Crystal  Case  Method  Remark  ΔBE(In 3d) relative to the In mean in the defect-free film [eV]
non-crystalline InGaZnO4  In atom (with a share of the trapped electrons; neighbours O at 2.14, 2.32, 2.46 and 2.47 Å; nearest metal Zn at 3.04 Å; 2.65 Å from the defect) at interstitial H (charge -1; as a hydroxyl; nearest metals Zn at 2.3 Å, Zn at 2.5 Å, Zn at 2.6 Å, In at 2.7 Å and Ga at 3.3 Å)  r2SCAN ΔSCF  not checked against measurements; a learned potential made the glass; it may ionize in a larger cell; metals trap two of the electrons, and in HSE06 such forms are almost never as stable as charge +1; without the cell's charged background, about 0.2 eV higher per unit of positive charge  -0.77